DFT-r2SCAN predicts that Zr₄N₃ (Cmmm, orthorhombic) (+2.4% (001) biaxial strain) has a theoretical band gap of 0.00 eV.
HLE17 gives USbBi (P4/nmm) (+3.6% biaxial strain in the (100) plane) a density of states within about 0.2 eV of the Fermi level of 1.102 states/eV per atom, a spin polarisation near the Fermi level of 14.78 % and a largest spin moment on one atom of 2.996 μB.
PET-OMat-S (machine-learned potential) gives In2Al2B3N7 (Imm2) a formation energy of -0.49 eV per atom.
In the lab, Xe (solid, Fm-3m) shows a band gap of 9.28 eV (exciton absorption spectrum). GAM predicts that Xe (Fm3̄m, cubic) has a theoretical smallest direct gap of 5.627 eV.
GFN1-xTB (tight binding) gives Co₂Ni₃Si₁₀ (Immm, orthorhombic) (-1.2% (001) biaxial strain) a volume of 14.2 Å³ per atom.
DFT-PBEsol predicts that LaCuAg3Si2 (Amm2) (-3% biaxial strain in the (001) plane) has a density of states within about 0.2 eV of the Fermi level of 0.309 states/eV per atom and a mean in-plane stress, positive in tension of -4.051 GPa.
DFT-r2SCAN predicts that Ti2PtCuAl2 (P-6m2) (-2.4% uniaxial strain along [1-100]) has a density of states within about 0.2 eV of the Fermi level of 0.852 states/eV per atom, an energy relative to the unstrained cell of 5.803 meV/atom and a uniaxial stress, positive in tension of -5.009 GPa.
DFT-r2SCAN predicts that CaCdMn₈As₄ (P2/m, monoclinic) (remark: doubtful: the cells may be in different spin or electronic states, so their differences needn't come from the stated change) has a density of states within about 0.4 eV of the Fermi level of 0.414 states/eV per atom, a spin polarisation near the Fermi level of -33.92 % and a largest spin moment on one atom of 4.045 μB.
vdW-DF3-opt1 gives Co₄CuSe₈ (F4̄3m, cubic) (uniaxial strain ∥ [001]: +1.2%) a volume of 18.1 Å³ per atom.
HISS predicts that CH3N3O2Se (P-1) (+0.8% biaxial strain in the (010) plane) has a theoretical band gap of 5.83 eV.
EAM (force field) predicts that Fe2Pt5Ni3 (C2/m) has a volume of 12.7 Å³ per atom.
DFT-PBEsol predicts that NiNa₂CuO₄ (P2/m, monoclinic) has a volume of 10.1 Å³ per atom.
DFT-r2SCAN predicts that MgLiCuSiSTe₃ (P1, triclinic) has a theoretical smallest direct gap of 1.503 eV.
DFT-HSE06 predicts that TiMoTaC3 (P3m1) has a density of states within about 0.2 eV of the Fermi level of 0.262 states/eV per atom.
DFT-HSE06 gives Co₄IrRhSi₂ (P4̄m2, tetragonal) (remark: doubtful: it relaxed to a cell whose proportions differ from the given one's by over 8%) a theoretical band gap of 0.00 eV.
DFT-PBEsol gives A15-type V₃Ge a density of states within about 0.2 eV of the Fermi level of 1.556 states/eV per atom.
DFT-r2SCAN predicts that SnC (R3m, rhombohedral) has a density of 6.747 g/cm³, a mean distance to the nearest neighbour of 2.185 Å, a lattice constant a of 3.569 Å, a lattice constant c of 78.75 Å and a mean distance from the Sn site to its 4 nearest neighbours of 2.186 Å.
r²SCAN+rVV10 gives NbF₄ (I4/mmm, tetragonal) a bulk modulus of 57 GPa.
DFT (LDA) predicts that Tl₃Bi₃Te₅Se (Cm, monoclinic) has a hole mass (harmonic mean over directions) of 0.184 m_e.
DFT-r2SCAN gives Sn₂Se₃ (C2/c, monoclinic) a volume of 28.8 Å³ per atom.
DFT-r2SCAN gives InYZn (P6̄2m, hexagonal) a volume of 22.2 Å³ per atom.
OFR2 predicts that TaMnPd6 (P4/mmm) (at 10 GPa) has a theoretical band gap of 0.00 eV.
DFT-r2SCAN gives Ti₂Ni₂SiGe (P2₁/m, monoclinic) (pressure: 8 GPa) a volume of 12.8 Å³ per atom.
DFT-PBEsol gives Li₂PbF₆ (P3̄1m, trigonal) an electron effective mass of 0.83 electron masses.